Simulation summary

| Compound | Symmetry | System | Theory | Result |
|---|---|---|---|---|
| TaMo3S7Se | P3m1 | P substituting for Se, 1 in 4 | r2SCAN+D3(BJ) | substitution energy 1.42 eV |
| Mg$_{2}$LaInSi | I4mm | (100) face, d$_{slab}$ = 4.4 Å | DFT (r2SCAN) | work function 3.39 eV |